Computed values

1. OH/H-terminated GaN(10-10) (one OH on each top-layer Ga, one H on each top-layer N), surface Ga atom (bonded to O and 3 N; 1.7 Å below the surface's top heavy atom; one of 6 alike): PBEsol ΔSCF on r²SCAN+rVV10 geometries (remark: its lab check passed, but had no case like this; its calibration, in a metal, may not carry over) Ga 2p3/2 binding energy (referenced to the vacuum level, calibrated to one measured line) 1122.03 eV
2. amorphous InGaZnO4 with 6.9 OH per nm², surface Ga atom (bonded to 4 O, and to Cl of the adsorbate; 1.0 Å below the adsorbate-free surface's top heavy atom) beside the adsorbed product of the step O-H* + TiCl4 → O-TiCl3* + HCl, coverage 0.86 per nm²: r²SCAN ΔSCF on r²SCAN+rVV10 geometries (remark: its lab check passed, but had no case like this; one small patch, and a learned potential made the glass; the surface is metastable, as it has a lower form; its calibration, in a metal, may not carry over; the product may have lower forms) Ga 2p3/2 XPS binding energy referred to the vacuum level of the surface before adsorption and calibrated to a single measured peak 1122.30 eV